Computed values

Compound, Symmetry, Case, expt., Method, Result
Au2SnGe, Pmmn, -, -, DFT-r2SCAN, formation energy from the elements 0.0 eV per atom
NaSn6As7, R-3, -, -, DFT-r2SCAN, mean atomic volume 24 Å³ per atom
Cd3Te2S, P31m, carriers: both, -, "HSE06 with spin-orbit coupling where it matters, at 300 K", density of states effective mass for electrons mde with the HSE06 hybrid functional 0.13 m0; density of states effective mass of holes calculated with the HSE06 hybrid functional 0.50 m0
Ag2ZnSnS4, I-4, -, -, DFT-HSE06, calculated band gap Eg 1.6 eV
SrCdInSbO6, R3, -, -, DFT-HSE06, mean atomic volume 14 Å³ per atom
CuB6Se2, C2/c, temperature: 300, -, "Boltzmann equation in PET-MAD, on a structure that the potential relaxed and DFT didn't", "mean lattice thermal conductivity κL at 300 K (BTE, machine learning potential) 3.26 W m⁻¹ K⁻¹; isotropic average of κl at 300 K in the absence of isotopic disorder (MLFF-based Boltzmann transport calculation) 4.32 W m⁻¹ K⁻¹; mean frequency-normalised phonon linewidth at 300 K from MLIP-based Boltzmann transport 1.97 %; coherence fraction κC/κL at 300 K (MLIP, BTE) 8.04 %; proportion of heat-carrying phonon scattering due to 4-phonon interactions at 300 K (Peierls-Boltzmann equation, machine-learning force field) 4.3 %; cutoff MFP giving half of the total lattice thermal conductivity at 300 K by the BTE with a machine-learned force field 10.8 nm"
Mo7Si, Pm-3, -, -, isotropic Eliashberg theory in PBEsol, isotropic Migdal–Eliashberg critical temperature 10.1 K
NaGaAlSnAs3, R3m, -, -, DFT-r2SCAN, formation energy from the elements -0.5 eV per atom
Y5Ni4AuSnSb4, I-4, temperature: 300, -, DFT-r2SCAN, lattice thermal conductivity κL in the c direction at 300 K from the phonon BTE with the r2SCAN functional 3.48 W m⁻¹ K⁻¹
ZrSnS, P4/nmm, -, -, r2SCAN+rVV10, magnetization M 0.0 μB per atom
TaCu3Po4, P-43m, "temperature: 900, bands: hse06, carriers: electrons, doping: 19", -, strained cells' stresses (r2SCAN), longitudinal elastic modulus (AMSET input) 58 GPa
Ba2AgAsTe, P6_3/mmc, -, -, r2SCAN+rVV10, magnetization M 0.0 μB per atom
PoSe3, P2/m, -, -, HSE06 with spin-orbit coupling, "HSE06 band gap including spin–orbit coupling 0.07 eV; E_inv (HSE06, negative for inverted bands) -0.17 eV; HSE06 topologically non-trivial gap 0.07 eV"
Rh3Cu2Al5, R-3m, -, -, DFT-r2SCAN, mass density 7.20 g cm⁻³; energy relative to competing phases 69 meV atom⁻¹; cohesive energy Ec 4.97 eV per atom; D(EF) 0.32 per eV per atom
ZnGa3Al3, R3, -, -, DFT-PBEsol, formation energy from the elements 0.0 eV per atom
HfGe2N4, P4122, -, -, "Meep, on r2SCAN with the gap of HSE06", efficiency η of a metalens zone (λ = 532 nm) 59 %
Y3CO, Fddd, spin-orbit: if heavy, -, linear response in r2SCAN, electron-phonon interaction constant λ 0.33
LiBe, Fd-3m, -, -, DFT-r2SCAN, shear modulus 40 GPa; E 95 GPa
Cs2Li2HfO4, C2/m, "temperature: 300, mass of: Hf, mass: 47.9", -, "Boltzmann equation in r2SCAN, with Hf's mass set to 47.9", "coherence fraction κC/(κP + κC) at 300 K from r2SCAN BTE calculations with one element's mass modified 37.00 %; four-phonon scattering fraction for heat-carrying modes at 300 K from the Boltzmann transport equation with r2SCAN and an altered atomic mass for one element 22.0 %; mean free path Λ50 at which the normalized cumulative κ_lat reaches 0.5 (r²SCAN BTE, one element's mass modified, T = 300 K) 1.8 nm; κL along a at 300 K (BTE, r2SCAN, one element's mass modified) 0.92 W m⁻¹ K⁻¹; κL along b at 300 K (r2SCAN, phonon BTE, modified mass for one element) 1.11 W m⁻¹ K⁻¹; lattice thermal conductivity along the c axis at 300 K (BTE, r2SCAN, one element's mass modified) 0.71 W m⁻¹ K⁻¹"
MgSiXe4F14, I4, -, -, r2SCAN+rVV10, calculated direct band gap 3.23 eV
CuGaGeSiAs4, I-4, temperature: 300, -, Boltzmann equation in the hybrid HSE06, "HSE06 lattice thermal conductivity κ_lat at 300 K, averaged over x, y and z 23.4 W m⁻¹ K⁻¹; lowest principal lattice thermal conductivity (LTC) at 300 K from an HSE06 phonon BTE calculation 21.86 W m⁻¹ K⁻¹; κL,max/κL,min at 300 K (HSE06, BTE) 1.11; average phonon linewidth as a percentage of frequency at 300 K from a BTE calculation at the HSE06 level 0.54 %; coherence fraction κC/κL at 300 K (HSE06, BTE) 0.35 %"
Ca4FeAl5Si6O24(OH)2, Pm, -, -, derived from displacements and Berry phases for the dielectric response (r2SCAN+U), lowest polar phonon frequency 66 cm^-1
V5Ga2C3, R-3m, (01-18) surface plane, -, DFT-r2SCAN, specific surface energy 2.3 J/m²
marcasite-type RuP2, Pnnm, -, optical gap = 0.8 eV (298 K), DFT-HSE06, calculated band gap Eg 1.1 eV